With r2SCAN meta-GGA, we obtain for Ac4Pt3 (I-43d) a density of 11.59 g/cm³, an energy above competing phases of 43 meV/atom, a cohesive energy of 5.54 eV/atom and a states at Fermi level of 0.79 per eV per atom. Calculations on Li2RhCu (Pmmm) with r2SCAN meta-GGA yield a density of 5.98 g/cm³, an energy above competing phases of 24 meV/atom, a cohesive energy of 3.22 eV/atom and a states at Fermi level of 0.36 per eV per atom. With r²SCAN+rVV10, we obtain for Rb2MgGeBr6 (P2_1/c) a density of 4.11 g/cm³, an energy above competing phases of 7 meV/atom and a cohesive energy of 3.16 eV/atom. Calculations on KIn(SeO3)2 (P-3) with r2SCAN meta-GGA yield a density of 3.90 g/cm³, an energy above competing phases of 126 meV/atom and a cohesive energy of 3.79 eV/atom. Calculations on KNaH2 (R-3m) with r2SCAN meta-GGA yield a density of 1.48 g/cm³ and an energy above competing phases of 36 meV/atom. Calculations on LaSnSbO6 (P312) with r2SCAN meta-GGA yield a density of 6.13 g/cm³, an energy above competing phases of -8 meV/atom and a cohesive energy of 5.33 eV/atom. With r2SCAN meta-GGA, we obtain for Rb2UHfO6 (P4/mmm) a density of 7.58 g/cm³, an energy above competing phases of 50 meV/atom and a cohesive energy of 6.12 eV/atom. Calculations on GdN (Fm-3m) with r2SCAN meta-GGA yield a density of 9.24 g/cm³, an energy above competing phases of -497 meV/atom, a cohesive energy of 6.18 eV/atom and a states at Fermi level of 0.03 per eV per atom. Experimentally, it has a density of 9.1 g/cm³ (cubic, theoretical density). Calculations on BaNb2O6 (P-31m) with r2SCAN meta-GGA yield a density of 4.95 g/cm³, an energy above competing phases of 16 meV/atom and a cohesive energy of 6.65 eV/atom. Experiment gives BaNb2O6 (phase not stated) a density of 5.44 g/cm³. Calculations on LuHSe (P-6m2) with r2SCAN meta-GGA yield a density of 9.02 g/cm³, an energy above competing phases of 25 meV/atom and a cohesive energy of 4.58 eV/atom. Calculations on LiPbBi2 (P4/mmm) with r2SCAN meta-GGA yield a density of 9.13 g/cm³, an energy above competing phases of 88 meV/atom, a cohesive energy of 2.37 eV/atom and a states at Fermi level of 0.41 per eV per atom. Calculations on Cs2BrClF2 (Cmmm) with r2SCAN meta-GGA yield a density of 3.88 g/cm³, an energy above competing phases of 23 meV/atom and a cohesive energy of 2.94 eV/atom. Calculations on Sc6RuSb2 (P-62m) with DFT (PBE) yield a density of 5.05 g/cm³, an energy above competing phases of -12 meV/atom, a cohesive energy of 4.78 eV/atom and a states at Fermi level of 1.09 per eV per atom. With r2SCAN meta-GGA, we obtain for LaCd2Zn2 (I4/mmm) a density of 7.38 g/cm³, an energy above competing phases of 5 meV/atom and a states at Fermi level of 0.78 per eV per atom. With optB86b-vdW, we obtain for Rb2InBrCl2 (Immm) a density of 3.40 g/cm³ and an energy above competing phases of 28 meV/atom. Calculations on ZnScAlO4 (R3m) with r2SCAN meta-GGA yield a density of 4.42 g/cm³. With r2SCAN meta-GGA, we obtain for LiNbPtZn (F-43m) a density of 10.29 g/cm³, an energy above competing phases of 24 meV/atom and a cohesive energy of 4.31 eV/atom. With r²SCAN+rVV10, we obtain for Ba4BiAsO (I4mm) a density of 5.74 g/cm³, an energy above competing phases of -5 meV/atom and a cohesive energy of 4.25 eV/atom. With r2SCAN meta-GGA, we obtain for Tc2BeSi2 (I4/mmm) a density of 7.08 g/cm³, an energy above competing phases of 154 meV/atom, a cohesive energy of 5.50 eV/atom and a states at Fermi level of 0.79 per eV per atom. With r²SCAN+U, we obtain for KBaCo2O4 (I-4) a density of 4.96 g/cm³ and an energy above competing phases of 36 meV/atom. Calculations on ZrNiAl (P-62m) with r2SCAN meta-GGA yield a density of 6.18 g/cm³, an energy above competing phases of -60 meV/atom, a cohesive energy of 5.32 eV/atom and a states at Fermi level of 0.34 per eV per atom. Calculations on TaTc2Si (Fm-3m) with r2SCAN meta-GGA yield a density of 11.63 g/cm³, an energy above competing phases of 15 meV/atom, a cohesive energy of 6.82 eV/atom and a states at Fermi level of 0.56 per eV per atom. With r2SCAN meta-GGA, we obtain for GaPH2Br2 (Imm2) a density of 3.17 g/cm³, an energy above competing phases of -34 meV/atom and a cohesive energy of 2.81 eV/atom. With r2SCAN meta-GGA, we obtain for BaTiO3 (R3m) a density of 2.88 g/cm³, an energy above competing phases of 701 meV/atom and a cohesive energy of 5.76 eV/atom. In the lab, BaTiO3 (P4mm) shows a density of 6 g/cm³ (300 K).